According to DFT (LDA), VMnCoPt (Pmmm, no. 47) has a density of electronic states g(E) within roughly 0.2 eV on either side of the Fermi level of 0.652 states/eV per atom, a mean carrier speed at the Fermi energy of 3.933 10⁵ m/s, an electron spin polarization in an energy window around EF of -8.64 %, a GH of 170.0 GPa, an aggregate Young's modulus Y (VRH) of 422.4 GPa and a maximum spin magnetic moment on a single atom of 1.579 μ_B.